{"compound": "LaScAg2O4", "space_group": "P2/c, #13", "system": "superlattice with a 2 + 2 repeat", "method": "r²SCAN", "calculated density [g cm⁻³]": 5.850, "mean nearest-neighbour distance [Å]": 2.106, "unit-cell parameter a [Å]": 6.500, "cell parameter along the b axis [Å]": 7.083, "c-axis lattice parameter [Å]": 6.003, "conventional unit-cell parameter β [degrees]": 107.8}
{"compound": "Cs2Ta2Se3S3", "space_group": "P3m1, #156", "system": "superlattice with a 1 + 1 repeat", "method": "r²SCAN", "calculated density [g cm⁻³]": 5.251, "mean nearest-neighbour distance [Å]": 2.662, "unit-cell parameter a [Å]": 7.575, "c-axis lattice parameter [Å]": 6.115, "average distance between S and its 2 nearest neighbours [Å]": 2.483, "average distance between Se and its 2 nearest neighbours [Å]": 2.622}
{"compound": "L10 AgPd", "space_group": "P4/mmm, #123", "system": "superlattice with a 1 + 1 repeat", "method": "PBE", "calculated density [g cm⁻³]": 10.82, "mean nearest-neighbour distance [Å]": 2.839, "unit-cell parameter a [Å]": 2.839, "c-axis lattice parameter [Å]": 4.080, "average distance between Ag and its 12 nearest neighbours [Å]": 2.855, "average distance between Pd and its 12 nearest neighbours [Å]": 2.855}
{"compound": "Cu3Se2", "space_group": "P4mm, #99", "method": "PBEsol", "calculated density [g cm⁻³]": 7.143, "mean nearest-neighbour distance [Å]": 2.427, "unit-cell parameter a [Å]": 3.780, "c-axis lattice parameter [Å]": 5.670, "average distance between Se and its 5 nearest neighbours [Å]": 2.487, "experiment": "Cu3Se2 (umangite, tetragonal, P-421m): density 6.604 g/cm³ (298 K, natural mineral)"}
{"compound": "VCoCuAl", "space_group": "P4mm, #99", "method": "PBE", "calculated density [g cm⁻³]": 6.683, "mean nearest-neighbour distance [Å]": 2.502, "unit-cell parameter a [Å]": 2.759, "c-axis lattice parameter [Å]": 6.540, "average distance between V and its 14 nearest neighbours [Å]": 2.726}
{"compound": "AlBSb2", "space_group": "P-4m2", "method": "r²SCAN", "calculated density [g cm⁻³]": 4.933, "mean nearest-neighbour distance [Å]": 2.432, "unit-cell parameter a [Å]": 4.008, "c-axis lattice parameter [Å]": 5.895, "average distance between Al and its 4 nearest neighbours [Å]": 2.615}
{"compound": "HfTiSi2O8", "space_group": "Cmmm", "system": "2 + 2 superlattice", "method": "PBE", "calculated density [g cm⁻³]": 5.701, "mean nearest-neighbour distance [Å]": 1.853, "unit-cell parameter a [Å]": 6.360, "cell parameter along the b axis [Å]": 6.496, "c-axis lattice parameter [Å]": 11.58, "average distance between Ti and its 6 nearest neighbours [Å]": 1.974}
{"compound": "Pt3Sn2TeS", "space_group": "R3m, #160", "method": "PBE", "calculated density [g cm⁻³]": 10.36, "mean nearest-neighbour distance [Å]": 2.517, "unit-cell parameter a [Å]": 6.239, "c-axis lattice parameter [Å]": 14.01, "average distance between Sn and its 6 nearest neighbours [Å]": 3.020}
{"compound": "Zr2Ta2C2PN", "space_group": "P4/mmm, #123", "system": "superlattice with a 3 + 3 repeat", "method": "PBEsol", "calculated density [g cm⁻³]": 9.914, "mean nearest-neighbour distance [Å]": 2.252, "unit-cell parameter a [Å]": 3.311, "c-axis lattice parameter [Å]": 28.11, "average distance between N and its 6 nearest neighbours [Å]": 2.290, "average distance between P and its 6 nearest neighbours [Å]": 2.405}
{"compound": "Ni4GaGeAl2", "space_group": "P4/mmm, #123", "system": "superlattice with a 2 + 2 repeat", "method": "PBE", "calculated density [g cm⁻³]": 7.270, "mean nearest-neighbour distance [Å]": 2.507, "unit-cell parameter a [Å]": 4.067, "c-axis lattice parameter [Å]": 11.90, "average distance between Ga and its 8 nearest neighbours [Å]": 2.524, "average distance between Ge and its 8 nearest neighbours [Å]": 2.516}
{"compound": "AlGaN2", "space_group": "P3m1, #156", "system": "superlattice with a 4 + 4 repeat", "method": "PBE", "calculated density [g cm⁻³]": 4.625, "mean nearest-neighbour distance [Å]": 1.926, "unit-cell parameter a [Å]": 3.173, "c-axis lattice parameter [Å]": 20.54, "average distance between Ga and its 4 nearest neighbours [Å]": 1.956, "average distance between Al and its 4 nearest neighbours [Å]": 1.919}
{"compound": "Zn4S2TeSe", "space_group": "P-4m2, #115", "system": "superlattice with a 2 + 2 repeat", "method": "PBE", "calculated density [g cm⁻³]": 4.764, "mean nearest-neighbour distance [Å]": 2.436, "unit-cell parameter a [Å]": 4.041, "c-axis lattice parameter [Å]": 22.72, "average distance between Se and its 4 nearest neighbours [Å]": 2.477, "average distance between Te and its 4 nearest neighbours [Å]": 2.615}